Simulation summary

Crystal  Space group  Case  Functional  Remark  Result
germanium  -  substitutional C atom paired with a substitutional C atom, M_tot = 1 μ_B at q = -1, M_tot = 0 μ_B at q = -2  HISS + one-dimensional multiphonon theory with HSE06 coupling  the spin is unsure; the pair isn't bound at some charges; such values missed their lab check badly, and real capture can be far faster  direct multiphonon-emission cross section for conduction-band electron capture at 300 K, q = -1 1.2e-15 cm²
isolated Cr adatom at the B-type step (triangular microfacet) on Pd(111)  -  -  r2SCAN+rVV10  this method missed its lab check on barriers; the adatom is metastable, as it's lower once it enters or rearranges the surface; the slab's magnetism may be an artefact  activation energy for adatom hopping on the upper terrace 0.059 eV; edge-diffusion activation barrier at the lower step edge (hop mechanism) 0.432 eV; step-descent barrier by hopping, from the upper step edge 0.646 eV; EES (hopping), descent saddle relative to terrace saddle 0.642 eV; push-out barrier for step descent, from the upper edge 0.215 eV; Ehrlich-Schwoebel (ES) barrier, exchange mechanism, as descent saddle minus terrace saddle 0.211 eV
interstitial Cl near the interface of amorphous Al2O3 on amorphous InGaZnO4  -  0.9 Å into the amorphous InGaZnO4 from interface 1, bonded to 1 Ga + 1 Zn at charge +1, bonded to 1 Ga + 1 Zn at charge -1  HISS  one site in one model; shallow levels aren't counted; includes a wider rearrangement of the stack; the defect moves or rebonds away from this site  stable charge state at the VBM of amorphous InGaZnO4 1 e; charge state of lowest formation energy at the conduction band minimum of amorphous InGaZnO4 -1 e
H interstitial in amorphous Sn-Zn-O (Sn:Zn = 1:1)  -  sample #3 (155 atoms), Fermi level at the CBM, relative to ½H2  r²SCAN  a learned potential made the glass; not checked against measurements; includes a lasting rearrangement of the glass  formation energy E_f at the most favorable site for OH with two neighboring trapped electrons at charge -1 -0.17 eV
theta-alumina  C2/m  N incorporated on the O sublattice paired with Si incorporated on the Al sublattice, charge +1, spin 1/2, on the Al site with 4 O at a mean 1.77 Å and the O site with 3 Al at a mean 1.79 Å, about C1 symmetry, nucleus: N with 1 Si at 1.72 Å and 2 Al at 1.86 to 1.97 Å, part of the defect and with the most spin  HSE06  -  net p-electron spin within the atom's projector augmented-wave sphere 0.542 electrons
the reaction Ir(EtCp)(CO)2* → Ir(EtCp)(CO)* + CO* on Ir(111)  -  -  harmonic transition-state theory on rev-vdW-DF2  this method missed its lab check on barriers; an adsorbate's ring lies on the surface, and has nearly left its metal  log10 of the rate constant of the forward reaction in s⁻¹ at 200 °C 10.5; log10 of the rate constant of the forward reaction in s⁻¹ at 300 °C 10.9; log10 of the rate constant of the forward reaction in s⁻¹ at 400 °C 11.3
zinc oxide  -  Cr incorporated on the Zn sublattice, lowest-energy configuration for each charge state  HSE06  not checked against measurements  lowest eigenvalue of the elastic dipole tensor in charge state +1, with the Fermi level at the VBM (positive for lattice expansion) -0.7 eV; elastic dipole tensor, middle principal component, q = +1, EF at VBM, positive if the defect expands the lattice 1.2 eV; elastic dipole tensor, max. principal value (q = +1, EF at VBM, > 0 for expansion) 4.9 eV
Ru (ruthenium metal)  P63/mmc, No. 194  Cl-H complex (off-center substitutional Cl at the Ru site, interstitial H), supercell of 96 sites, d(Cl–H) = 3.47 Å, no host neighbors in common, CN(Cl–Ru) = 3, CN(H–Ru) = 6  PBEsol on rescaled r2SCAN geometries  not checked against measurements; may include binding to the vacancy beside Cl  E_bind (> 0 attractive, < 0 repulsive) 0.063 eV
RuAl (ruthenium monoaluminide)  Pm-3m, No. 221  F-O complex (off-center substitutional F at the Ru site, interstitial O), CsCl-type, supercell with 108 lattice sites  RPBE on rescaled r2SCAN geometries  not checked against measurements; may include binding to the vacancy beside F; only an order of magnitude, with no vibrational entropy  log₁₀ K_pair at 100 °C (dilute-limit equilibrium ratio of pair concentration to the product of isolated-solute concentrations, all per host atom) 16.8; log₁₀ K_pair at 400 °C (dilute-limit equilibrium ratio of pair concentration to the product of isolated-solute concentrations, all per host atom) 9.6
H/Si(001)-(2×1), H-covered everywhere but the reaction site  -  reaction Si4H10(g) → Si2H5* + Si2H5* (dissociative adsorption) at neighbouring atoms of two dimers in one row (bare Si and bare Si), in-plane supercell area 2.36 nm²  HSE06-D3(BJ)//r2SCAN+rVV10  not checked against measurements  adsorption energy of the reactant before it reacts (negative values mean binding) -1.02 eV; overall reaction energy, from the separated reactants to the product -3.13 eV
α-cristobalite SiO2(101) with 4.9 NH2 per nm²  -  reaction N-H* + SiH(NMe2)3 → N-SiH(NMe2)2* + HNMe2 (first ligand exchange), 1.63 nm² cell  r2SCAN+rVV10  the surface is metastable, as it has a lower form  vacuum-aligned highest occupied eigenvalue of the slab in the final state without any gas-phase product -5.00 eV; slab ε_LUMO referenced to the vacuum level (after the step, any evolved gas removed) -0.56 eV; Δμz per cell (z outward, surface after the step minus surface before, any gaseous product removed) -0.06 e Å
the aqueous cleavage of the Si-O bond of Si(OH)3-OSi(OH)2F (a cluster model of SiO2) by OH⁻  -  3 further explicit waters, etchant at 1 mol/L, an alternative to the lowest path found, associative path  ωB97M-V/C-PCM//B3LYP-D4  this method missed its lab check  Gibbs free energy barrier at 25 °C (largest rise from the reactants or any preceding minimum) 74.1 kJ/mol
AlI3 adsorbed on Al/Rh-terminated RhAl(110) precovered with 4.9 I per nm²  -  1.01 nm² cell  optB88-vdW//rev-vdW-DF2  the same calculation in rev-vdW-DF2 missed its lab check on clean surfaces; an adsorbed state may be short-lived  energy of adsorption (negative = exothermic) -0.65 eV
outward N diffusion at Cu(110)  -  1.8 N atoms/nm², from the lowest-energy site at a depth of 2.15–4.3 Å to the lowest-energy site within 2.15 Å below the surface  RPBE + harmonic transition-state theory on rescaled rev-vdW-DF2 geometries and vibrations  the same calculation in rev-vdW-DF2 missed its lab check; a whole plane shifted sideways, so it may depend on the slab's size  log10 k (k in s⁻¹) at 200 °C 6.1; log10 k (k in s⁻¹) at 300 °C 7.4; log10 k (k in s⁻¹) at 400 °C 8.2
hexagonal La2O3  P-3m1  Sc on La's site, charge +1, spin 1/2, about Cs symmetry, nucleus: O with 5 La at 2.74 to 2.80 Å and 6 O at 3.00 to 3.13 Å, with the most spin  HSE06  -  oxygen-17 hyperfine interaction tensor eigenvalue closest to zero 83.9 MHz; intermediate-magnitude principal value of the ¹⁷O hyperfine tensor 84.4 MHz; ¹⁷O A-tensor eigenvalue of largest magnitude -284 MHz; core-polarization contribution to the ¹⁷O isotropic hyperfine coupling constant 106 MHz
Ga2O3 glass  -  reaction Ga-O + H2 → Ga-H + H-O of one molecule with one Ga-O bond, single typical site: bond length 1.84 Å, Ga under attack with 5 O neighbors, departing O with 3 Ga neighbors and angles to the bond of 99° and 129°  PBE0-D3(BJ) on r2SCAN+rVV10 geometries  a learned potential made the glass  calculated E_LUMO − E_HOMO at Γ for the starting cell without the molecule 4.38 eV; calculated Eg(Γ) of the cell in the reactant complex 4.46 eV
CoCp2 adsorbed on bare β-Si3N4(0001)  -  non-dissociative adsorption, θ = 0.67 nm⁻²  r2SCAN+rVV10  partly dissociated, with a bond stretched by over 18%; the surface is metastable, as it has a lower form  net Bader charge of the adsorbate -0.23 e; adsorption-induced vacuum level shift -1.48 eV; absolute Hirshfeld spin moment of the adsorbate 0.77 Bohr magnetons
a-HfO2/1L-WS2 heterostructure  -  O atom (bonded to 4 Hf at 2.07 to 2.34 Å; 2.4 Å from the defect's centre; 6.1 Å into the amorphous HfO2 from the other interface) at an O vacancy (charge 0; 6.2 Å into the amorphous HfO2 from the interface) in a stack  HSE06 ΔSCF on HSE06+D3(BJ) geometries  atoms' shifts narrowly missed their lab check; one small model of the interface  O 1s chemical shift from the average binding energy in the bulk-like region of the amorphous HfO2 in the absence of the defect 0.28 eV
Si on Hf's site near the interface of monoclinic HfO2(001) on amorphous SiO2  -  3.9 Å into the monoclinic HfO2 layer from interface 1, 7-fold coordinated by O  HSE06  one site in one model; a metastable level; this method missed its lab check  trap energy above the monoclinic HfO2 valence band, 0/-1 transition 4.99 eV; depth of the (0/-1) transition level below the m-HfO2 conduction-band edge 0.70 eV; Fermi level above the amorphous SiO2 VBM at which charge states 0 and -1 have equal formation energy 5.54 eV; E_CBM(a-SiO2) − ε(0/-1) 1.93 eV; trap energy above the monoclinic HfO2 valence band, -1/-2 transition 4.86 eV; depth of the (-1/-2) transition level below the m-HfO2 conduction-band edge 0.82 eV
4H-silicon carbide  -  Si on the C site paired with vanadium incorporated on the Si sublattice, 4H polytype, charge +2, spin 1/2, on the hexagonal site of C and the hexagonal site of Si, about Cs symmetry, nucleus: Si with 4 C at 1.86 to 1.93 Å and 1 V at 2.64 Å, 2.64 Å from the atom with the most spin  r2SCAN on HSE06 geometries  the isotropic part lacks core polarization  ²⁹Si Fermi contact term -6.61 MHz; ²⁹Si anisotropic hyperfine parameter b (with A∥ = a + 2b) 0.39 MHz
gallium nitride  -  Ca incorporated on the Ga sublattice paired with Si incorporated on the Ga sublattice, charge +1, spin 1/2, about C1 symmetry, nucleus: Ga with 4 N at 1.93 to 1.96 Å, 1.96 Å from the atom with the most spin  DD-PBE0 on HSE06 geometries  -  nuclear quadrupole coupling constant (NQCC) of gallium-69 21.0 MHz; net spin within the atom's Voronoi cell -0.007 electrons
rutile tin dioxide  -  N incorporated on the O sublattice paired with Zn incorporated on the Sn sublattice, charge +2, spin 1/2, about C1 symmetry, nucleus: N with 2 O at 1.35 to 1.36 Å and 1 Zn at 2.17 Å, part of the defect and with the most spin  HSE06  -  isotropic ¹⁴N hfcc 38.9 MHz; ¹⁴N dipolar HFCC A_dip (A∥ = A_iso + 2A_dip) 39.2 MHz; CQ(¹⁴N) 5.06 MHz; asymmetry parameter of the electric-field-gradient (EFG) tensor 0.36; net spin within the atom's Voronoi cell 0.622 electrons; s-orbital spin population in the atom's PAW sphere 0.021 electrons
reaction CoH(PF3)4* → Co(PF3)4* + H* on Si-terminated CoSi2(111) precovered with 8.1 H per nm²  -  slab cell with a surface area of 1.49 nm²  r2SCAN+rVV10//rev-vdW-DF2  the same calculation in rev-vdW-DF2 missed its lab check on clean surfaces' barriers; the layer has a lower arrangement that the search missed  Ea from the adsorbed reactant 0.50 eV; apparent activation energy relative to the gas-phase reactant -0.24 eV; change in transition-state energy from the clean surface, with both energies relative to the gas -0.59 eV
zinc-blende ZnS(110), with one H2S for each top Zn, a third of them split into SH and H  -  band of the scissor of SH2 bonded to Zn (3 modes per cell) at the reacting site before the step S-H* + SiMe3(NMe2) → S-SiMe3* + HNMe2, 1.2 nm² cell  rev-vdW-DF2  -  intensity-weighted band center in the harmonic approximation 1130 cm-1
amorphous In-Ga-Zn oxide (In:Ga:Zn = 5:1:3)  -  O atom (neighbours Ga at 1.80 Å (which has 4 O), In at 2.18 Å (6 O), In at 2.19 Å (6 O)), defect-free, quenched sample 6  HSE06 ΔSCF on r2SCAN geometries  not checked against measurements; a learned potential made the glass  core-electron binding energy shift ΔCEBE of O 1s from the O mean in the defect-free film 0.26 eV
Al(CH3)2Cl adsorbed on Al-terminated Al3Ti(110) precovered with 3.6 N(CH3)2 per nm²  -  1.4 nm² cell  rev-vdW-DF2  an adsorbed state may be short-lived  net Bader charge of the adsorbate -0.04 e; change in work function due to adsorption 0.26 eV; maximum harmonic vibrational wavenumber of the adsorbate 3017 cm-1
second transition state in the aqueous oxidation of the Si-Si bond of SiH2-SiH2 in the ring SiH2(SiH2)4 (a cluster model of amorphous silicon) by H2O2  -  3 further explicit waters, etchant at 1 mol/L, multistep oxidation; at this point: Si-O forms, Si-Si breaks, O-O breaks and H transfer  ωB97M-V/SMD//B3LYP-D4  -  Wiberg bond index of the Si–Si bond to the leaving group 0.73; IAO partial charge of the central Si 0.52 e; q_IAO(leaving Si) 0.18 e
(001) facet of monoclinic ZrO2 hydroxylated to 7.5 bridging OH sites per nm²  -  band of the O-H stretch of hydrogen-bonded OH bonded to two Zr (the lower in wavenumber of 2 such; one mode per cell) at the reacting site after the step O-H* + MoO2Cl2 → O-MoO2Cl* + HCl, 1.1 nm² per periodic cell  PBEsol  not checked against measurements; the product may have lower forms  surface-normal component of the infrared intensity per cell 1.5 km/mol
amorphous In-Ga-Zn oxide (In:Ga:Zn = 2:3:1)  -  Zn atom (bonded to 4 O; 3.74 Å from the defect) at an O vacancy with one H 2.5 Å away (charge -1; as H on metal; the missing O was bonded to 2 Ga and 1 Zn; the metals nearest to the vacant site are Ga at 1.4 Å, Zn at 1.6 Å, Ga at 2.9 Å, Ga at 3.4 Å and Zn at 3.4 Å)  r²SCAN  not checked against measurements; a learned potential made the glass; metals trap two of the electrons, and in HSE06 such forms are almost never as stable as charge +1; without the cell's charged background, about 0.2 eV higher per unit of positive charge; with the core hole its sign may differ  initial-state Zn 1s binding energy relative to the average for zinc in the defect-free film -0.11 eV; Zn 1s BE shift (initial state only, same atom, defective minus pristine) -0.10 eV
the aqueous equilibrium [Ce(H3SiO4)(H2O)7]³⁺ ⇌ [Ce(H3SiO4)(OH)(H2O)6]²⁺ + H⁺  -  ligand, in any protonation state: silicate  ωB97M-V/C-PCM//B3LYP-D4 with no outer waters and a literature proton hydration energy  the same calculation in ωB97M-V/SMD missed its lab check  negative base-10 logarithm of the acid dissociation constant at 25 °C -12.4
magnesium oxide  -  Sc incorporated on the Mg sublattice paired with Ti incorporated on the Mg sublattice, charge 0, spin 3/2, about C2v symmetry, nucleus: O with 5 Mg at 2.09 to 2.12 Å and 1 Sc at 2.22 Å, 4.59 Å from the atom with the most spin, mean of 2 alike  DD-PBE0 on HSE06 geometries  -  isotropic hyperfine interaction with the oxygen-17 nucleus 0.05 MHz; anisotropic part b of the ¹⁷O hyperfine interaction (A∥ = a_iso + 2b) -0.39 MHz; electric quadrupole interaction constant eQV_zz/h of O-17 -0.26 MHz; net spin within the atom's Voronoi cell 0.013 electrons
formation of RhH(CH2CHCH2)F(CO) from Rh(CH2CHCH2)(CO) and HF by gas-phase oxidative addition  -  -  transition-state theory with Eckart tunneling on PBE0-D3(BJ)//ωB97X-D3(BJ)  the same calculation in ωB97M-V missed its lab check on rates; may be far slower at low pressure  log₁₀[k∞(100 °C)/(cm³ molec⁻¹ s⁻¹)] -18.5; log₁₀[k∞(200 °C)/(cm³ molec⁻¹ s⁻¹)] -17.4; log₁₀[k∞(300 °C)/(cm³ molec⁻¹ s⁻¹)] -16.6; log₁₀[k∞(400 °C)/(cm³ molec⁻¹ s⁻¹)] -16.1